We ran rVV10 on Bi2Te5 [C2/m] and found that its mean Bi–neighbor distance (3 nearest neighbors) is 3.061 Å.